[hybrid DFT (HSE06)] thortveitite-type Sc2Ge2O7 (C2/m), -1.5% biaxial strain in the (100) plane: calculated smallest direct gap = 6.365 eV